Calculated properties

compound & space group & method & electron effective mass m* [mₑ] \\
\hline
Ba4SbCl5 & Immm & hybrid DFT (HSE06) & 0.47 \\